Calculated properties

## GaP (gallium monophosphide), point defect Si_P, 1 in 16
DFT-PBE results
remark: doubtful: it includes the strain energy of another functional's geometry
substitution energy: 1.76 eV

## ordered Ge₀.₂₅Si₀.₇₅ [P3m1], point defect P_Si (site 8 of 12), 1 in 48
SevenNet-0 (machine-learned potential) results
substitution energy: -0.29 eV

## Si (elemental silicon), point defect Sb_Si, 1 in 54
DFT (LDA) results
remark: doubtful: it includes the strain energy of another functional's geometry
substitution energy: 0.88 eV

## Mn₂BaSb₂ [I4/mmm], point defect K_Ba, 1 in 5
DFT-PBEsol results
substitution energy: 1.47 eV

## Hf₆CN₅ [P3̄m1], point defect S_N (site 1 of 3), 1 in 15
DFT-PBE results
remark: doubtful
substitution energy: 2.35 eV

## IrS₂ (iridium disulphide) [Pnma], point defect P_S (site 4 of 4), 1 in 32
SevenNet-0+D3(BJ) (machine-learned potential) results
substitution energy: -0.19 eV

## CaSi₂ (calcium disilicide) [C2/m], point defect Y_Ca, 1 in 12
DFT-PBEsol results
substitution energy: -0.33 eV

## AlGa₂As₂Sb [P3m1], point defect Sn_Al, 1 in 4
PET-MAD-S 1.6 (machine-learned potential) results
substitution energy: 1.15 eV

## Ga4TeSe3 [P3m1], Sb substituting for Te, 1 in 4
PBE+D3(BJ) results
substitution energy: 1.06 eV

## Sn₃Ge₂Si [P3m1], point defect Sb_Si, 1 in 4
LAK results
remark: doubtful: it includes the strain energy of another functional's geometry
substitution energy: 0.04 eV

## ordered Ga₀.₁₂₅Al₀.₈₇₅N [Cmmm], point defect Cd_Al (site 1 of 4), 1 in 14
DFT (r2SCAN) results
remark: doubtful: it includes the strain energy of another functional's geometry
substitution energy: 7.18 eV

## Zr₂HfN₃ [I4/mmm], point defect Pb_Hf, 1 in 5
PET-OMat-S (machine-learned potential) results
substitution energy: 6.31 eV

## Ti6InAlC2 [P4/mmm], Si substituting for Al, 1 in 4
DFT-PBEsol results
substitution energy: -0.36 eV

## CaCo2O4 [Cmcm], H substituting for O (next to 4 Co), 1 in 24
DFT (LDA) results
substitution energy: 2.67 eV

## TaMoS3Se [P3m1], P substituting for S (site 1 of 3), 1 in 12
vdW-DF-cx results
remark: doubtful: it includes the strain energy of another functional's geometry
substitution energy: 2.30 eV

## vacancy-ordered double perovskite rubidium hexabromotellurate(IV) [Fm-3m], potassium substitutional on rubidium, 1 of 8 replaced
r2SCAN+D4 results
remark: doubtful: it includes the strain energy of another functional's geometry
substitution energy: 0.21 eV

## Zr₃C₂N [P3̄1m], point defect O_C (site 1 of 3), 1 in 12
DFT (r2SCAN) results
substitution energy: -4.52 eV

## ordered MoS₀.₅Te₁.₅ [P3m1], point defect Sb_Te (site 2 of 3), 1 in 12
vdW-DF2 results
remark: doubtful: it includes the strain energy of another functional's geometry
substitution energy: 1.19 eV

## Sn₂GeSSe₅, point defect Sb_Sn (next to 2 S and 4 Se) in a sheet, 1 in 6
r2SCAN+rVV10 results
remark: doubtful: it includes the strain energy of another functional's geometry
substitution energy: 0.91 eV

## rutile-type zinc(II) fluoride, point defect Au_Zn, 1 in 8
MACE-MPA-0+D3(BJ) (machine-learned potential) results
remark: doubtful
substitution energy: 5.34 eV

## BiSbSeTe₂ [P1], point defect Pb_Bi (next to 4 Se and 2 Te), 1 in 6
optB86b-vdW results
remark: doubtful: it includes the strain energy of another functional's geometry
substitution energy: 0.03 eV

## AlGaIn₂Sb₄ [P3m1], point defect Mg_In (site 1 of 2), under -2.4% of biaxial strain in the (0001) plane (on the ordered crystal's own axes), 1 in 8
PET-OMAD-S (machine-learned potential) results
substitution energy: -0.07 eV

## Ge₅HfN₈ [Pm], point defect C_N (site 1 of 8), 1 in 16
DFT (r2SCAN) results
remark: doubtful: it includes the strain energy of another functional's geometry
substitution energy: 2.42 eV

## Hf₂SSeTe₂ [Cm], point defect As_S (site 2 of 2), 1 in 4
optB88-vdW results
remark: doubtful: it includes the strain energy of another functional's geometry
substitution energy: 2.17 eV

## RuB2 [Pmmn], P substituting for B, 1 in 16
DFT-PBEsol results
substitution energy: 1.45 eV

## H₂MnO₂ [C2/m], point defect Bi_Mn, 1 in 6
r2SCAN+rVV10 results
remark: doubtful: it includes the strain energy of another functional's geometry
substitution energy: 3.53 eV

## As3SbSeTe5 [P1], P substituting for Te (site 4 of 5), 1 in 15
PET-OMat-S (machine-learned potential) results
substitution energy: 0.75 eV

## InGaAs2 [Amm2], Hg substituting for Ga (site 1 of 2), 1 in 8
DFT-PBE results
substitution energy: 1.42 eV

## Si3C2Ge [I-4m2], Al substituting for Si (next to 4 C), 1 in 15
MACE-MPA-0 (machine-learned potential) results
substitution energy: -0.09 eV

## Ga₂InP₂As [P3m1], point defect Se_P (next to 3 Ga and 1 In), 1 in 8
DFT-PBE results
remark: doubtful: it includes the strain energy of another functional's geometry
substitution energy: 0.16 eV

## Ge2InSbTe5 [P3m1], I substituting for Te (site 3 of 5), 1 in 20
r2SCAN+rVV10 results
substitution energy: -0.13 eV

## CuGaS₂ (copper thiogallate) [R3̄m], point defect Ge_Ga, 1 in 7
vdW-DF results
remark: doubtful: it includes the strain energy of another functional's geometry
substitution energy: 0.54 eV